Computed values

1. surface-fluorinated α-Al2O3(0001), 15.3 F nm⁻², ligand transfer F* + HBr → Br* + HF, which hands Br to a top Al atom (originally bonded to 3 O and 3 F), A = 1.37 nm² per surface cell: r2SCAN+rVV10 Br-Al separation at the saddle point (bond formed in the reaction) 2.53 angstrom, H-F separation at the saddle point (bond formed in the reaction) 0.96 angstrom, r(H-Br) at the TS, bond broken 1.88 angstrom, F–Al distance at the saddle point, shorter of two bonds broken by the reaction 3.11 angstrom, r‡(F-Al), longer of two cleaved bonds 3.24 angstrom, ν_imag of the transition state (lower bound) 140 1/cm